First-principles data

When adsorbed Mo(NH2)Cl on β-phase Mo2N(001) with a mixed Mo–N termination is calculated with rev-vdW-DF2 (remark: the program warned about an electronic state), the shortest bond from adsorbate Mo to surface Mo is 2.28 Å, the shortest bond from adsorbate Cl to surface Mo is 2.52 Å, the shortest bond from adsorbate N to surface Mo is 2.16 Å, the Mo-Cl bond length within the adsorbate is 2.40 Å, the Mo-N bond length within the adsorbate is 2.09 Å and the longest N-H bond length within the adsorbate is 1.03 Å. When MoCp(CO)2 adsorbed on Mo(110) precovered with 11.4 O per nm² (1.75 nm² cell) is calculated with rev-vdW-DF2 (remark: the layer has a lower arrangement that the search missed), the shortest bond from adsorbate Mo to surface Mo is 2.70 Å, the shortest bond from adsorbate C to surface Mo is 2.06 Å, the shortest bond from adsorbate O to surface Mo is 2.15 Å, the longest Mo-C bond length within the adsorbate is 2.36 Å, the longest C-C bond length within the adsorbate is 1.44 Å and the longest C-O bond length within the adsorbate is 1.35 Å. We ran rev-vdW-DF2 on MoF4 adsorbed on Si-terminated hexagonal MoSi2(10-11) (remark: the surface itself rearranges) and found that its shortest bond from adsorbate Mo to surface Mo is 2.40 Å, its shortest bond from adsorbate Mo to surface Si is 2.77 Å, its shortest bond from adsorbate F to surface Si is 1.74 Å and its longest Mo-F bond length within the adsorbate is 2.26 Å. We ran rev-vdW-DF2 on MoI adsorbed on Si-terminated Mo3Si(110) and found that its shortest bond from adsorbate Mo to surface Mo is 2.43 Å, its shortest bond from adsorbate Mo to surface Si is 2.54 Å and its Mo-I bond length within the adsorbate is 2.63 Å.